DFT results

rev-vdW-DF2 run on WHfTe2S2 [Cm, No. 8] (remark: doubtful: it includes the strain energy of another functional's geometry) finished: E_mix (ref. WHfTe4 and WHfS4, both Cm) = -16.66 meV/atom